Calculated properties

1. CaAg₂V₄O₁₂ [P4/nbm]: r2SCANh computed bandgap 2.93 eV
2. ZrVZn4 [F-43m], (211) surface: r2SCAN surface energy γ 1.71 J m-2